Task: estimate the r2SCAN+rVV10 result for cubic indium phosphide (100) covered by hexagonal scandium oxysulfide (0001).
Answer: W_sep 0.44 J/m2, shortest film–substrate distance 2.30 angstrom and dipole potential step across the interface -0.56 eV

Task: estimate the r2SCAN+rVV10 result for R-3m Bi(01-12) on F-43m NbRuSb(110).
Answer: shortest film–substrate distance 2.71 angstrom and dipole potential step across the interface -0.14 eV

Q: What does r2SCAN give for Sb substituting for N at the Al0.25Ga0.75N/GaN(0001) heterointerface (2.85×10¹⁴ per cm²)?
A: The energy at the N site in bulk GaN relative to the main interface site is 0.03 eV, the ΔE (replacing N in GaN atomic layer 6, with respect to the main interface site) is 0.03 eV, the energy on the N site in the fourth atomic layer of GaN relative to the main interface site is 0.00 eV, the energy for N-site substitution in the second GaN atomic layer with respect to the main interfacial site is 0.02 eV, the relative energy E_rel at the nitrogen site in the 1st atomic plane of Al0.25Ga0.75N (main interface site taken as zero) is 0.16 eV and the energy at the N site in bulk Al0.25Ga0.75N relative to the main interface site is 0.48 eV.

Q: What does r2SCAN+rVV10 give for cubic germanium(111) covered by β-Zr2N2S(0001)?
A: The W_sep is 0.82 J/m2, the shortest film–substrate distance is 2.02 angstrom and the dipole potential step across the interface is -0.35 eV.

Q: What does HSE06 with spin–orbit coupling give for an InAs0.5Sb0.5/In0.5625Al0.4375Sb heterostructure, strained to In0.375Al0.625Sb (001)?
A: The CBO (second layer relative to the first layer) is 0.927 eV, the VBO (first layer relative to the second layer) is -0.087 eV, the calculated band gap Eg of the first layer is 0.068 eV and the calculated band gap Eg of the second layer is 0.908 eV.

Q: What does r2SCAN with HSE06 band edges give for the zirconium nitride/gallium arsenide (100) interface (remark: this method failed a lab check: a barrier's change between two contacts on one III–V crystal; this method failed a lab check: a barrier's change between two nitrides or other such compounds on Si or Ge)?
A: The n-type SBH is 0.54 eV and the p-type SBH is 0.69 eV.
Measurements on ZrN on GaAs find a Schottky barrier for electrons of 0.92 eV (n-type, after 900 C 10 s anneal, I-V).

Task: estimate the r2SCAN with HSE06 band edges result for Cr3Ge on GaAs(001) (remark: this method failed its lab check).
Answer: n-type SBH 0.76 eV and p-type SBH 0.46 eV

Q: What does r2SCAN give for TiSi2 on 6H-SiC(0001)?
A: The interfacial energy is 2.20 J/m2.

Task: estimate the dielectric-dependent PBE0 result for the amorphous Zr0.7Ti0.3O2/gallium nitride heterojunction (remark: a learned potential made the glass).
Answer: calculated energy gap of the insulator 4.975 eV

Q: What does r2SCAN+rVV10 give for rhombohedral RbHoO2(0001) covered by orthorhombic barium carbonate (001)?
A: The W_sep is 0.79 J/m2, the shortest film–substrate distance is 2.66 angstrom and the dipole potential step across the interface is 1.72 eV.

Task: estimate the r2SCAN result for a crystalline Ti3ZrC4 gate on amorphous zirconia, with 2 O/nm² at the interface (remark: a learned potential made the glass; this method failed its lab check).
Answer: effective work function 3.602 eV

Q: What does r2SCAN+rVV10 give for the iridium(111)/Ca-terminated orthorhombic perovskite-structured calcium titanate (010) interface (remark: this method failed a lab check: a work of adhesion's change between two substrates)?
A: The W_sep is 1.11 J/m2, the effective work of adhesion min(W_sep, 2γ_metal) is 1.11 J/m2 and the θc is 128 °.

Task: estimate the r2SCAN+rVV10 with HSE06 band edges result for P-3m1 MgCl2(0001) on F-43m CdTe(110).
Answer: VBO (film relative to the substrate) -3.55 eV and CBO (film relative to the substrate) 2.16 eV

Task: estimate the r2SCAN+rVV10 result for trigonal SrMg2N2(0001) covered by trigonal zirconium disulfide (0001).
Answer: W_sep 0.88 J/m2, shortest film–substrate distance 2.60 angstrom and dipole potential step across the interface 2.07 eV

Task: estimate the r2SCAN+rVV10 result for nickel monoaluminide (110)/1L zirconium disulfide.
Answer: unrelaxed separation energy per unit area 0.897 J/m2, interfacial spacing 2.244 angstrom, contact work function 4.904 eV and sheet-induced vacuum level shift 0.273 eV

Q: What does r2SCAN+rVV10 with HSE06 band edges give for F-43m GaP(110) on F-43m AlP(110)?
A: The VBO (film relative to the substrate) is 0.68 eV.
As measured, the interface of AlP with GaP (zincblende) has a valence band offset of 0.55 eV (GaP's edge is the higher).

Q: What does r2SCAN+rVV10 give for the iron(110)/fluorite-structured barium fluoride (111) interface?
A: The interfacial separation is 2.27 angstrom.

Q: What does HSE06 with spin–orbit coupling give for a Si0.21875Ge0.6875Sn0.09375/germanium heterostructure, strained to Ge (001)?
A: The CBO (second layer relative to the first layer) is -0.043 eV, the VBO (first layer relative to the second layer) is 0.005 eV, the calculated band gap Eg of the first layer is 0.753 eV and the calculated band gap Eg of the second layer is 0.716 eV.

Task: estimate the r2SCAN+rVV10 with HSE06 band edges result for orthorhombic LaOS(110)/orthorhombic copper antimony disulfide (001).
Answer: VBO (film relative to the substrate) 0.01 eV and CBO (film relative to the substrate) 0.88 eV

Task: estimate the r2SCAN+rVV10 with HSE06 band edges result for tetragonal copper indium diselenide (110)/tetragonal copper gallium telluride (110).
Answer: VBO (film relative to the substrate) -0.42 eV

Q: What does r2SCAN give for an interstitial fluorine atom at the interface of SiO2 grown on (001)-oriented Si0.75Ge0.25 (0.83×10¹⁴ per cm²) (remark: another sort of site lies lower; includes band bending; an idealized interface; this method failed its lab check)?
A: The dopant-induced potential step at the SiO2/Si0.75Ge0.25 interface (positive when SiO2 bands rise relative to Si0.75Ge0.25) is 0.14 eV.

Task: estimate the r2SCAN+rVV10 result for hexagonal lithium peroxide (11-20) covered by cubic dysprosium oxide (110).
Answer: W_sep 1.53 J/m2, shortest film–substrate distance 1.82 angstrom and dipole potential step across the interface -0.08 eV

Q: What does r2SCAN+rVV10 with HSE06 band edges give for Amm2 KNbO3(100) on Pm-3m SrZrO3(100)?
A: The VBO (film relative to the substrate) is -1.31 eV and the CBO (film relative to the substrate) is -2.87 eV.

Task: estimate the r2SCAN+rVV10 with HSE06 band edges result for tetragonal AlGaAs2(100) [zincblende (110)]/cubic ceria(110).
Answer: VBO (film relative to the substrate) 2.56 eV and CBO (film relative to the substrate) 0.83 eV

Task: estimate the r2SCAN+rVV10 with HSE06 band edges result for cubic aluminum arsenide (110)/tetragonal zinc tin phosphide (110), lattice match 4 (remark: this method missed its lab check).
Answer: VBO (film relative to the substrate) -0.21 eV and CBO (film relative to the substrate) 0.05 eV

Task: estimate the HSE06 with r2SCAN's spin-orbit shift result for a Mo0.75W0.25Se2/zirconium nitride bromide heterobilayer.
Answer: calculated band gap Eg of the bottom layer 2.579 eV and calculated band gap Eg of the top layer 1.776 eV

Task: estimate the r2SCAN result for niobium substitution for titanium at the TiSi(111)/Si(001) interface (1.12×10¹⁴ per cm²) (remark: an idealized interface; this method failed its lab check).
Answer: dopant energy at the interface relative to that in bulk TiSi -0.09 eV and ΔΦBn (doped − undoped) -0.02 eV

Task: estimate the r2SCAN result for the α-FeSi2/silicon(100) interface, with segregated As.
Answer: interfacial energy 1.15 J/m2

Task: estimate the r2SCAN+rVV10 result for the CuZn(110)/titanium disilicide (010) (C49 type) interface.
Answer: W_sep 2.79 J/m2, effective work of adhesion min(W_sep, 2γ_metal) 2.79 J/m2, θc 43 ° and interfacial separation 1.66 angstrom

Task: estimate the r2SCAN+rVV10 with HSE06 band edges result for rhombohedral RbLuSe2(10-14) with an orthorhombic SrSn(010) overlayer (remark: this method failed a lab check: a barrier's change between two metals on one substrate).
Answer: n-type SBH 0.17 eV and p-type SBH 2.48 eV

Task: estimate the HSE06 with spin–orbit coupling result for a MgS0.9375Te0.0625/zinc selenide heterostructure, strained to GaAs (001).
Answer: CBO (second layer relative to the first layer) -0.492 eV, VBO (first layer relative to the second layer) -0.821 eV, calculated band gap Eg of the first layer 3.631 eV and calculated band gap Eg of the second layer 2.318 eV

Q: What does r2SCAN+rVV10 give for I4/mmm Sr2TiO4(001) on Cmme Pb2OClF(010)?
A: The W_sep is 0.36 J/m2, the shortest film–substrate distance is 2.91 angstrom and the dipole potential step across the interface is -0.71 eV.